| crystal | space group | case | functional | remark | energy of formation [eV] |
|---|---|---|---|---|---|
| SrCa2LaRu | P4/mmm | neutral La vacancy, 30-atom cell, from the pure elements | hybrid DFT (HSE06) | doubtful: it includes the strain energy of another functional's geometry | 2.0 |